Computed values

Task: estimate the revTPSS result for InGa2AlO6 (space group R3) (ε_biax = -2.4% in the (0001) plane).
Answer: electron band mass 0.25 m₀

Task: estimate the GLLB-SC result for ordered Ga0.5Al0.5N (space group Pmn21) (ε_biax = -1.5% in the (100) plane).
Answer: electron band mass 0.28 m₀